compound	space group	case	method	remark	effective defect formation energy in the stoichiometric compound at 300 °C [eV]
orthorhombic RhSi	Pnma	Siᵢ	RPBE	not checked against measurements	2.78